{"compound": "C3Si4Sn3", "space_group": "R3m, #160", "system": "+1% biaxial strain in the (0001) plane", "method": "AM05", "remark": "doubtful", "density of states within about 0.2 eV of the Fermi level [states/eV per atom]": 0.169}
{"compound": "Al5As6In", "space_group": "R3, #146", "method": "PET-OMAD-S (machine-learned potential)", "bulk modulus [GPa]": 65}
{"compound": "CoGaGe", "space_group": "F-43m, #216", "method": "HISS", "volume [Å³ per atom]": 14}
{"compound": "Al2PSb", "space_group": "Pmc21, #26", "system": "+0.5% biaxial strain in the (001) plane", "method": "DFT (PBEsol)", "lowest optical phonon at the zone centre (negative if imaginary) [cm⁻¹]": 50.46, "mean lattice thermal conductivity at 300 K [W/(m K)]": 24.06, "mean lattice thermal conductivity at 300 K with a single isotope of each element [W/(m K)]": 24.36}
{"compound": "NbOsP", "space_group": "F-43m, #216", "method": "GAM", "bulk modulus [GPa]": 215}
{"compound": "BaCaO4Sr2", "space_group": "Cmmm, #65", "system": "-0.8% biaxial strain in the (001) plane", "method": "DFT (r2SCAN)", "energy relative to the unstrained cell [meV/atom]": 1.251, "mean in-plane stress, positive in tension [GPa]": -1.470}
{"compound": "CNNbZr", "space_group": "R3m, #160", "method": "OFR2", "volume [Å³ per atom]": 12}
{"compound": "Cl7RbSc2", "space_group": "Cmmm, #65", "system": "+3% biaxial strain in the (001) plane, other dimensions held", "method": "hybrid DFT (HSE06)", "calculated smallest direct gap [eV]": 3.867}
{"compound": "Cu2In", "space_group": "R3m, #160", "system": "on the lattice of Ag2In", "method": "r²SCAN+D3(BJ)-ATM", "remark": "doubtful", "mean Fermi velocity [10⁵ m/s]": 9.356}
{"compound": "Al4CS4", "space_group": "Cmc21, #36", "method": "DFT (PBEsol)", "volume [Å³ per atom]": 20}
{"compound": "BaCd2", "space_group": "P6/mmm, #191", "method": "DFT (r2SCAN)", "remark": "doubtful: it relaxed to a cell whose proportions differ from the given one's by over 8%", "volume [Å³ per atom]": 34}
{"compound": "CaZr2Ir2", "space_group": "I4/mmm", "system": "-1.5% biaxial strain in the (001) plane", "method": "DFT (r2SCAN)", "remark": "without LO-TO splitting", "top optical phonon [cm⁻¹]": 244}
{"compound": "B2O6SiSr", "space_group": "R-3, #148", "method": "hybrid DFT (HSE06)", "calculated smallest direct gap [eV]": 7.747}
{"compound": "As2Ba2CuNi", "space_group": "P-6m2, #187", "method": "DFT (PBEsol)", "remark": "doubtful: two programs disagree under PBEsol", "resistivity times mean free path, ρλ (along c) [10⁻¹⁶ Ω m²]": 433.8}
{"compound": "Si2YZn2", "space_group": "C2/m, #12", "system": "on the lattice of YAl2Si2", "method": "DFT (r2SCAN)", "density of states within about 0.2 eV of the Fermi level [states/eV per atom]": 0.303, "Drude plasma energy (mean over directions) [eV]": 5.845, "resistivity times mean free path, ρλ (mean over directions) [10⁻¹⁶ Ω m²]": 12.97}
{"compound": "AlF6Rb2", "space_group": "P-3m1, #164", "system": "on the lattice of K2AlF6", "method": "DFT (r2SCAN)", "remark": "without LO-TO splitting", "top optical phonon [cm⁻¹]": 610}
{"compound": "Al4N3P", "space_group": "Cm, #8", "method": "DFT (r2SCAN)", "remark": "without LO-TO splitting", "top optical phonon [cm⁻¹]": 661}
{"compound": "GaKS2", "space_group": "I4/mcm, #140", "method": "PET-MAD-S 1.6 (machine-learned potential)", "shear modulus (Hill average) [GPa]": 21.53, "Young's modulus (Hill average) [GPa]": 52.67, "elastic constant C11 [GPa]": 56.25, "elastic constant C12 [GPa]": 14.73, "elastic constant C13 [GPa]": 10.61, "elastic constant C33 [GPa]": 111.7}
{"compound": "GaGeMn2", "space_group": "I4mm, #107", "method": "HSE12s", "remark": "doubtful: it relaxed to a cell whose proportions differ from the given one's by over 8%", "calculated band gap [eV]": 0.0}
{"compound": "TiTa3Nb4", "space_group": "P4/mmm", "method": "PET-OMat-S (machine-learned potential)", "bulk modulus [GPa]": 164}
{"compound": "AgBiBr3Cl3Fr2", "space_group": "Fmm2, #42", "method": "r²SCAN+D3(BJ)-ATM", "energy of formation [eV per atom]": -1.5}
{"compound": "Cu2LaO4Sc", "space_group": "P-3m1, #164", "method": "DFT (PBEsol)", "static permittivity": 24}
{"compound": "C7PbSi6", "space_group": "R3m, #160", "method": "DFT (r2SCAN)", "remark": "without LO-TO splitting", "top optical phonon [cm⁻¹]": 957}
{"compound": "CuGdGe2Mn", "space_group": "I-4m2, #119", "method": "hybrid DFT (HSE06)", "lowest optical phonon at the zone centre (negative if imaginary) [cm⁻¹]": 87.62}
{"compound": "Cl6IrLiRb2", "space_group": "I4/m, #87", "method": "HSE12s", "remark": "doubtful", "calculated band gap [eV]": 3.3}
{"compound": "KNaCdSe2", "space_group": "I-4m2", "method": "DFT (PBEsol)", "remark": "without LO-TO splitting", "top optical phonon [cm⁻¹]": 246}
{"compound": "Cl6Fr2ScTl", "space_group": "Fm-3m, #225", "method": "AK13", "mean electronic relative permittivity": 2.738, "long-wavelength refractive index (mean over directions)": 1.655, "birefringence (extraordinary less ordinary index)": 0.000}
{"compound": "AgIn6Pt", "space_group": "P-6m2, #187", "method": "PET-OMAD-S (machine-learned potential)", "volume [Å³ per atom]": 23}
{"compound": "AlCaRh", "space_group": "P-62m, #189", "method": "DFT (PBEsol)", "energy of formation [eV per atom]": -0.6}
{"compound": "In4NSb3", "space_group": "Pmm2, #25", "method": "GAM", "density of states within about 0.4 eV of the Fermi level [states/eV per atom]": 0.196}
{"compound": "CdMg3Se8Zn4", "space_group": "P3m1, #156", "method": "PET-OMAD-S (machine-learned potential)", "volume [Å³ per atom]": 24}
{"compound": "CoH6Y", "space_group": "R-3m, #166", "method": "GAM", "mean electron mass [electron masses]": 0.66}